In3Al5P4As4 [P1] was studied in RPBE (remark: doubtful: it includes the strain energy of another functional's geometry), where its energy of mixing from In2PAs and Al2PAs in the Cm structure equals 19.34 meV/atom.
Within DFT-PBEsol, In2Al4P3As3 [Cm] (remark: doubtful: it includes the strain energy of another functional's geometry) is found to have an energy of mixing from In2PAs and Al2PAs in the Cm structure of 13.83 meV/atom.